Computed values

We ran DFT-PBE on the zirconium titanium germanide ZrTiGe2 [Pmn2_1, No. 31] and found that its density is 6.699 g/cm^3, its nearest-neighbor distance averaged over all atoms is 2.655 Å, its unit cell dimension a is 3.857 Å, its lattice constant b is 6.897 Å, its cell length c is 5.299 Å and its mean bond length between the Ge site and its 9 nearest neighbours is 2.744 Å. We ran PBE+D3(BJ) on ReSSe [P-3m1] and found that its density is 9.226 g/cm^3, its nearest-neighbor distance averaged over all atoms is 2.433 Å, its unit cell dimension a is 3.140 Å and its mean bond length between the Re site and its 6 nearest neighbours is 2.470 Å. We ran DFT-PBEsol on ZrHf2TiSi4 [Pmm2] and found that its density is 7.601 g/cm^3, its nearest-neighbor distance averaged over all atoms is 2.664 Å, its unit cell dimension a is 3.781 Å, its lattice constant b is 7.548 Å, its cell length c is 4.658 Å and its average first-shell bond length around the Hf site is 2.860 Å. We ran DFT-PBE on skutterudite NiSb3 (-1.5% biaxial strain in the (110) plane) and found that its density is 7.225 g/cm^3, its nearest-neighbor distance averaged over all atoms is 2.567 Å, its minimum first-shell distance around Ni is 2.559 Å, its distance from Ni to its farthest first-shell neighbor is 2.594 Å and its relative change in the (110) interplanar spacing is 1.348 %.